Calculated properties

We ran ωB97M-V//ωB97X-D3(BJ) on the gas-phase dissociative ionization e⁻ + Pt(OH)(hfac) → Pt(OH)⁺ + hfac + 2 e⁻ (hfac: hexafluoroacetylacetonato) (remark: not checked against measurements) and found that its thermochemical threshold E_th(0 K) is 12.60 eV.

When Sb(t-C4H9)Cl2(g) + e⁻ → SbCl2(g) + t-C4H9⁻(g) is calculated with B2GP-PLYP-D3(BJ)//ωB97X-D3(BJ) (remark: not checked against measurements), the thermochemical threshold E_th(0 K) is 2.41 eV.

When the gas-phase dissociative ionization e⁻ + Se(OH)(OtBu) → Se(OH)⁺ + OtBu + 2 e⁻ is calculated with r2SCAN-D4//ωB97X-D3(BJ) (remark: not checked against measurements), the thermochemical threshold E_th(0 K) is 11.45 eV.

We ran ωB97M-V//ωB97X-D3(BJ) on the gas-phase dissociative electron attachment e⁻ + LaCp2(SH) → LaCp2⁻ + SH (remark: not checked against measurements; a ground state's spin is unsure; spin-contaminated) and found that its thermochemical threshold E_th(0 K) is 3.76 eV.

When electron-attachment-induced H2O loss from gas-phase Cr(CO)4(OH2) giving Cr(CO)4⁻ is calculated with B2GP-PLYP-D3(BJ)//ωB97X-D3(BJ) (remark: not checked against measurements; spin-contaminated), the thermochemical threshold E_th(0 K) is -0.51 eV.

We ran CCSD(T)//ωB97X-D3(BJ) on the gas-phase dissociative ionization e⁻ + WF5(OH) → WF4(OH) + F⁺ + 2 e⁻ (remark: not checked against measurements) and found that its thermochemical threshold E_th(0 K) is 22.08 eV.

When dissociative electron ionization of gas-phase LaCl3(thf) in which the charge goes to the released oxolane, with neutral LaCl3 and 2 outgoing electrons (thf: tetrahydrofuran) is calculated with ωB97M-V//ωB97X-D3(BJ) (remark: not checked against measurements), the thermochemical threshold E_th(0 K) is 10.60 eV.

When the gas-phase dissociative ionization e⁻ + NbF4(NHtBu) → NbF4 + NHtBu⁺ (rearranged) + 2 e⁻ is calculated with ωB97M-V//ωB97X-D3(BJ) (remark: not checked against measurements), the thermochemical threshold E_th(0 K) is 8.18 eV.